When hydroxylated monoclinic HfO₂(001), with 7.6 bridging OH per nm², after replacing 0.9 OH per nm² by F (in-plane supercell area: 1.05 nm2) is calculated with r²SCAN+rVV10, the number of broken back bonds in the cell is 0.0.
When initially bare bixbyite In2O3(111), after adsorbing 10.1 HF per nm² (1.78 nm² cell) is calculated with r²SCAN+rVV10 (remark: a rebuilt layer, which a real surface needn't reach), the number of broken back bonds in the cell is 13.
We ran r²SCAN+rVV10 on Al(111) + 7.3 H/nm² (adsorbed on the bare surface) (in-plane supercell area: 0.83 nm2) (remark: a rebuilt layer, which a real surface needn't reach) and found that its number of broken back bonds in the cell is 8.
We ran r²SCAN+rVV10 on Pt(111) + 7.5 H/nm² (adsorbed on the bare surface) (in-plane supercell area: 0.80 nm2) (remark: r2SCAN+rVV10's magnetism here may be an artefact) and found that its number of broken back bonds in the cell is 0.0.
When RuAl (110) surface, bare before adsorption, with 8.0 × 10¹⁴ F atoms/cm² adsorbed (in-plane supercell area: 1.00 nm2) is calculated with r²SCAN+rVV10 (remark: a rebuilt layer, which a real surface needn't reach; r2SCAN+rVV10's magnetism here may be an artefact), the number of broken back bonds in the cell is 28.
We ran r²SCAN+rVV10 on the initially clean (100) surface of MgO after 0.7 O per nm² have each been replaced by 2 F (in-plane supercell area: 1.41 nm2) and found that its number of broken back bonds in the cell is 0.0.
When β-Si₃N₄(0001) (initially 6.0 F/nm² + 6.0 NH/nm²) after 2.7 (N → 3 F) exchanges per nm² (in-plane supercell area: 1.50 nm2) is calculated with r²SCAN+rVV10 (remark: a rebuilt layer, which a real surface needn't reach; this coverage is unstable against its neighbours, or a lower structure was missed), the number of broken back bonds in the cell is 3.
When the clean (110) surface of InP following HCl adsorption to a coverage of 4.1 molecules/nm² (in-plane supercell area: 1.47 nm2) is calculated with r²SCAN+rVV10, the number of broken back bonds in the cell is 0.0.
When Cu(110) + 11.2 Cl/nm² (adsorbed on the bare surface) (in-plane supercell area: 0.72 nm2) is calculated with r²SCAN+rVV10 (remark: a rebuilt layer, which a real surface needn't reach), the number of broken back bonds in the cell is 10.
We ran r²SCAN+rVV10 on Au(100) + 3.0 Br/nm² (adsorbed on the bare surface) (in-plane supercell area: 1.34 nm2) and found that its number of broken back bonds in the cell is 0.0.
We ran r²SCAN+rVV10 on HF-adsorbed hydroxylated hexagonal La₂O₃(0001) (0.8 HF nm⁻², rearranged OH termination) (in-plane supercell area: 1.20 nm2) (remark: a rebuilt layer, which a real surface needn't reach) and found that its number of broken back bonds in the cell is 3.
When Ir(111) + 15.7 H/nm² (adsorbed on the bare surface) (in-plane supercell area: 0.76 nm2) is calculated with r²SCAN+rVV10, the number of broken back bonds in the cell is 0.0.
We ran r²SCAN+rVV10 on initially bare AlN(10-10), after adsorbing 13.0 Cl per nm² (0.93 nm² cell) (remark: a rebuilt layer, which a real surface needn't reach) and found that its number of broken back bonds in the cell is 11.
When initially bare (110)-oriented rutile TiO₂ after replacement of 0.9 × 10¹⁴ O atoms/cm² with 2 Br per atom removed (in-plane supercell area: 1.15 nm2) is calculated with r²SCAN+rVV10 (remark: a rebuilt layer, which a real surface needn't reach; sensitive to the slab's thickness), the number of broken back bonds in the cell is 1.
We ran r²SCAN+rVV10 on Mo(100) + 5.1 S/nm² (adsorbed on the bare surface) (in-plane supercell area: 0.79 nm2) (remark: r2SCAN+rVV10's magnetism here may be an artefact) and found that its number of broken back bonds in the cell is 0.0.
When Br-substituted, OH-terminated amorphous InGaZnO₄ (rearranged, 1.7 OH nm⁻² replaced) (in-plane supercell area: 1.16 nm2) is calculated with r²SCAN+rVV10 (remark: one patch of a glass that a learned potential made), the number of broken back bonds in the cell is 0.0.
When originally adsorbate-free Si(100) with buckled dimer rows in p(2×2) order, with 13.5 Br nm⁻² added by adsorption (in-plane supercell area: 1.18 nm2) is calculated with r²SCAN+rVV10 (remark: a rebuilt layer, which a real surface needn't reach), the number of broken back bonds in the cell is 9.
We ran r²SCAN+rVV10 on a rearranged form of bare C54-TiSi2(001), after adsorbing 3.8 Cl per nm² (1.57 nm² cell) (remark: a rebuilt layer, which a real surface needn't reach) and found that its number of broken back bonds in the cell is 13.
We ran r²SCAN+rVV10 on NiAl (110) surface, bare before adsorption, with 17.3 × 10¹⁴ H atoms/cm² adsorbed (in-plane supercell area: 0.92 nm2) and found that its number of broken back bonds in the cell is 0.0.
We ran r²SCAN+rVV10 on Ru(0001) + 4.0 O/nm² (adsorbed on the bare surface) (in-plane supercell area: 0.76 nm2) and found that its number of broken back bonds in the cell is 0.0.
When initially clean diamond(100)-(2×1) with symmetric dimers after adsorption of 7.9 H atoms per nm² (in-plane supercell area: 1.01 nm2) is calculated with r²SCAN+rVV10 (remark: r2SCAN+rVV10's magnetism here may be an artefact), the number of broken back bonds in the cell is 0.0.
We ran r²SCAN+rVV10 on initially bare Si0.5Ge0.5(100), with buckled dimers (p(2×2)), after adsorbing 9.8 Br per nm² (1.23 nm² cell) (remark: a rebuilt layer, which a real surface needn't reach; one random arrangement of the alloy) and found that its number of broken back bonds in the cell is 7.
We ran r²SCAN+rVV10 on the clean (100) surface of cubic TaN after uptake of 20.8 Cl atoms/nm² (in-plane supercell area: 0.77 nm2) (remark: a rebuilt layer, which a real surface needn't reach; r2SCAN+rVV10's magnetism here may be an artefact; the slab may be too thin; the starting surface has a lower form) and found that its number of broken back bonds in the cell is 16.
We ran r²SCAN+rVV10 on hydroxylated α-Al₂O₃(0001) with 15.3 bridge-bonded OH per nm², after HCl adsorption of 0.7 per nm² (in-plane supercell area: 1.37 nm2) and found that its number of broken back bonds in the cell is 0.0.
We ran r²SCAN+rVV10 on GaN(0001), with OH on three in four of the top Ga atoms and H2O on the rest, after replacing 8.6 OH per nm² by Cl (1.05 nm² cell) (remark: a rebuilt layer, which a real surface needn't reach; the polar slab has an unscreened field; the starting surface has a lower form) and found that its number of broken back bonds in the cell is 3.
We ran r²SCAN+rVV10 on initially bare m-ZrO₂(1̄11) after adsorption of 6.8 HBr/nm² (in-plane supercell area: 1.33 nm2) (remark: a rebuilt layer, which a real surface needn't reach) and found that its number of broken back bonds in the cell is 6.
When reconstructed bare β-Ga₂O₃(010) after substitution of Br for O (5.1 O sites per nm², 2 Br per site) (in-plane supercell area: 1.37 nm2) is calculated with r²SCAN+rVV10 (remark: a rebuilt layer, which a real surface needn't reach), the number of broken back bonds in the cell is 6.
We ran r²SCAN+rVV10 on initially bare wurtzite ZnO(101̄0) after substituting 2 Br for each of 1.5 O per nm² (in-plane supercell area: 1.34 nm2) and found that its number of broken back bonds in the cell is 0.0.
When originally adsorbate-free Ge(100) with buckled dimer rows in p(2×2) order, with 1.6 O nm⁻² added by adsorption (in-plane supercell area: 1.28 nm2) is calculated with r²SCAN+rVV10 (remark: a rebuilt layer, which a real surface needn't reach), the number of broken back bonds in the cell is 2.
We ran r²SCAN+rVV10 on the F-terminated α-cristobalite SiO₂(101) surface (4.9 F/nm²) after replacement of 0.6 O atoms per nm² with 2 F each (in-plane supercell area: 1.63 nm2) and found that its number of broken back bonds in the cell is 0.0.
We ran r²SCAN+rVV10 on initially bare W(110), after adsorbing 1.2 H per nm² (0.85 nm² cell) and found that its number of broken back bonds in the cell is 0.0.
When TiN(111), with a full layer of O in the places of the next N, after adsorbing 9.7 Cl per nm² (in-plane supercell area: 0.93 nm2) is calculated with r²SCAN+rVV10 (remark: a rebuilt layer, which a real surface needn't reach), the number of broken back bonds in the cell is 24.